Calculated properties

HSE06 on r2SCAN geometries predicts that a Zn atom (bonded to 4 O; 3.97 Å from the defect) at an O vacancy (charge 0; the missing O was bonded to 2 In and 1 Ga; nearest metals Ga at 1.8 Å, In at 1.8 Å, In at 2.7 Å, Ga at 2.9 Å and Zn at 3.3 Å) in InGaZnO4 in a low-density amorphous state at 5.53 g/cm³ (remark: such values missed their lab check; a learned potential made the glass) has a ⁶⁷Zn NQCC (C_Q) of -29.2 MHz.